Calculated properties

Formula & Symmetry & System & Theory & Result \\
\hline
Hf$_{5}$Si$_{4}$ & P-31m, trigonal & neutral O interstitial, 54 atoms per supercell & r2SCAN & density of states within about 0.4 eV of the Fermi level 0.408 states/eV per atom \\
Ti$_{3}$Rh$_{2}$Pt$_{2}$ & C2/m, monoclinic & - & r2SCAN & density of states within about 0.4 eV of the Fermi level 0.748 states/eV per atom \\
W$_{4}$Mo$_{2}$C$_{3}$ & Cm, monoclinic & neutral vacant W site (site 1 of 3), 27 atoms per supercell & HSE12s & density of states within about 0.4 eV of the Fermi level 0.407 states/eV per atom \\
Ti$_{3}$SnN & Cmcm, orthorhombic & - & r2SCAN & density of states within about 0.4 eV of the Fermi level 0.599 states/eV per atom \\
MoSi2 & Pnma & - & vdW-DF2 & density of states within about 0.4 eV of the Fermi level 0.130 states/eV per atom \\
La$_{3}$Zn$_{2}$Ga & Cmmm, orthorhombic & - & PBEsol & density of states within about 0.4 eV of the Fermi level 0.911 states/eV per atom \\
Nb$_{4}$Mo$_{3}$Rh & Pmmm, orthorhombic & - & r2SCAN+SOC & density of states within about 0.4 eV of the Fermi level 0.629 states/eV per atom \\
Pt$_{3}$Ni$_{2}$CuAl$_{6}$ & P2/m, monoclinic & substitutional Fe on the Ni site, 1-in-4 replacement & HSE06 & density of states within about 0.4 eV of the Fermi level 0.251 states/eV per atom; spin polarisation near the Fermi level -4.94 %; largest spin moment on one atom 2.060 μB \\